Simulation summary

Within phonons alone in PBEsol, at 300 K, Al2 Mg1 Rh3 (P-3m1) is found to have an electron mean free path at 300 K of 56.9 nm.